First-principles data

Compound & Space group & Case & Method & Remark & Result & expt. \\
\hline
V2CO2 & I-4m2 & 2D sheet, layer count 1 & PBE+D3(BJ) & - & electronic density of states near the Fermi level (within about 0.2 eV) 0.771 states/eV per atom; electron spin polarization in an energy window around E_F 47.80 %; largest atomic spin magnetic moment 0.399 μ_B & - \\
TiMoCu2(100) slab & Pmn21 & slab thickness = 6.6 Å & GGA-PBEsol & - & electronic density of states near the Fermi level (within about 0.2 eV) 0.923 states/eV per atom & - \\
NbSnS4 & C2/m & 2D sheet, layer count 1 & DFT-LDA & - & electronic density of states near the Fermi level (within about 0.2 eV) 0.459 states/eV per atom & - \\
Fe2PtNi(110) slab & Pmmm & slab thickness = 8.5 Å & DFT-LDA & - & electronic density of states near the Fermi level (within about 0.2 eV) 0.905 states/eV per atom; electron spin polarization in an energy window around E_F -57.46 %; largest atomic spin magnetic moment 2.843 μ_B & - \\
rock salt NiO & - & - & GGA-PBE & not the ground state & electronic density of states near the Fermi level (within about 0.2 eV) 0.710 states/eV per atom; ⟨v_F⟩ 3.422 10⁵ m/s; electron spin polarization in an energy window around E_F -6.35 %; largest atomic spin magnetic moment 1.211 μ_B & ordered moment = 1.81 μB (single crystal, for Ni, form factor extrapolated to Q = 0, neutron diffraction) \\
PtNi2Al3 & Cmmm & - & AM05 & - & electronic density of states near the Fermi level (within about 0.2 eV) 0.384 states/eV per atom & - \\
ordered W0.2Mo0.8(110) slab & I4/m & slab thickness = 4.9 Å & r²SCAN & - & electronic density of states near the Fermi level (within about 0.2 eV) 0.938 states/eV per atom & - \\
GeSiC(010) slab & Imm2 & slab thickness = 5.1 Å & GGA-PBEsol & - & electronic density of states near the Fermi level (within about 0.2 eV) 0.419 states/eV per atom & - \\
Ag3As(0001) slab & P63/mmc & slab thickness = 9.6 Å & PW91 & - & electronic density of states near the Fermi level (within about 0.2 eV) 0.477 states/eV per atom & - \\
TiNiSi2 & - & film with its surfaces parallel to the (100) planes, thickness ≈ 8 Å, indices referred to the ordered cell, Hf substituted for the outermost Ti & RPBE & - & electronic density of states near the Fermi level (within about 0.2 eV) 0.393 states/eV per atom & - \\
Li2Zn(11-20) slab & R3m & slab thickness = 5.7 Å & PBE+D4 & - & electronic density of states near the Fermi level (within about 0.2 eV) 0.450 states/eV per atom & - \\
Hf2Si(101) slab & I4/mcm & slab thickness = 10.0 Å & DFT-LDA & - & electronic density of states near the Fermi level (within about 0.2 eV) 0.653 states/eV per atom & - \\